First-principles data

NbTa3O8 (C2/m) | LAK | density of states within about 0.4 eV of the Fermi level: 0.368 states/eV per atom
omega-WB2, N on the B site (N_B) (site 3 of 3), 4.17% N | revTPSS | density of states within about 0.4 eV of the Fermi level: 0.382 states/eV per atom